Simulation summary

## Sr2CuCrO3S (1 0 0) surface in No. 129, 5.8 Å film
r²SCAN+rVV10 results
E_vac − E_VBM: 3.2 eV

## Hg3ZrSe2Br6 (0 0 1) surface in No. 14, 20.3 Å film
DFT-r2SCAN results
E_vac − E_VBM: 6.2 eV

## HfZrSSe3 in No. 8, 2D slab, 2 layers
rev-vdW-DF2 results
E_vac − E_VBM: 5.8 eV

## Ge2SeTe in Cm, (010) surface, 10.1 Å film
DFT-r2SCAN results
E_vac − E_VBM: 5.0 eV

## EuZnSbF, (100) film, about 8 Å thick
DFT-PBEsol results
E_vac − E_VBM: 2.9 eV

## PbSnSSe (0 1 0) surface in No. 11, 6.3 Å film
TPSS results
E_vac − E_VBM: 4.5 eV

## Na2TiO3 in C2/c, (001) surface, 5.0 Å film
HSE12s results
E_vac − E_VBM: 6.0 eV

## Ga5P3As2 (1 0 0) surface in No. 44, 3.9 Å film
DFT-HSE06 results
E_vac − E_VBM: 5.9 eV

## MnTeMoO6 in P21212, sheet, 1 layer
DFT-HSE06 results
remark: not the ground state
E_vac − E_VBM: 7.5 eV

## FrScSe2 (11-20) surface in No. 194, 4.0 Å film
vdW-DF2 results
E_vac − E_VBM: 5.0 eV

## PdSe6I2 in P-1, sheet, 2 layers
DFT (LDA) results
E_vac − E_VBM: 5.6 eV

## In2Ga4As3Sb3 (10-10) surface in No. 157, 19.1 Å film
DFT-r2SCAN results
E_vac − E_VBM: 4.7 eV

## La2WN4 (0 0 1) surface in No. 70, 6.6 Å film
DFT-r2SCAN results
E_vac − E_VBM: 5.0 eV

## CaO3, (010) film, about 9 Å thick, with Se for the outermost O
v2-sregTM results
E_vac − E_VBM: 6.1 eV

## HfZrS4 in No. 12, 2D slab, 1 layer
HSE06+D3 results
E_vac − E_VBM: 7.0 eV

## cadmium selenide (CdSe) in No. 136, (1 1 0)-oriented surface, 7.9 Å film
HISS results
E_vac − E_VBM: 6.9 eV
lab value: CdSe (wurtzite, P63mc): ionisation energy 6.62 eV ((110) face, photothreshold)

## Ca2SnTe3 (10-10) surface in No. 164, 11.6 Å film
HISS results
E_vac − E_VBM: 4.1 eV

## Sn2GeS2Se4 in C2/m, sheet, 2 layers
DFT (LDA) results
E_vac − E_VBM: 6.1 eV

## BiSbS3 in No. 12, 2D slab, 1 layer
HSE06+D3 results
E_vac − E_VBM: 6.6 eV

## AcAt3, slab cut parallel to the (0001) plane, about 12 Å thick
DFT-HSE06 results
E_vac − E_VBM: 6.0 eV

## silver sulphite (Ag2SO3) in No. 14, (0 0 1)-oriented surface, 9.4 Å film
WC results
E_vac − E_VBM: 5.9 eV

## BaBe2N2 (1 0 1) surface in No. 140, 9.3 Å film
DFT-r2SCAN results
E_vac − E_VBM: 3.2 eV

## cobalt trichloride (CoCl3) in No. 162, 2D slab, 3 layers
DFT-HSE06 results
E_vac − E_VBM: 8.3 eV

## Cd3ZnS2Te2 (11-20) surface in No. 156, 10.7 Å film
DFT-HSE06 results
E_vac − E_VBM: 5.9 eV

## Ba2MgAsSb in Cmc21, (100) surface, 9.5 Å film
DFT-r2SCAN results
E_vac − E_VBM: 3.6 eV

## HfZrSe2Te2 in No. 6, 2D slab, 4 layers
r²SCAN+D3(BJ) results
remark: doubtful
E_vac − E_VBM: 5.0 eV

## NaCuZrTe3 in Pnma, (100) surface, 22.1 Å film
DFT-r2SCAN results
E_vac − E_VBM: 3.6 eV

## Na4UO5 (0 0 1) surface in No. 87, 6.9 Å film
DFT-r2SCAN results
E_vac − E_VBM: 4.1 eV

## Ca5MnP4 in Cm, (010) surface, 6.1 Å film
DFT-HSE06 results
remark: not the ground state
E_vac − E_VBM: 3.5 eV

## In2Ga3As2Sb3 (1 0 0) surface in No. 44, 8.6 Å film
DFT-PBEsol results
E_vac − E_VBM: 4.5 eV

## wurtzite-derived beryllium silicon nitride (0 1 0) surface, 14.4 Å film
DFT-r2SCAN results
E_vac − E_VBM: 6.6 eV

## ZrSnSe4 in Pmn21, sheet, 3 layers
HSE06+D3(BJ) results
E_vac − E_VBM: 6.4 eV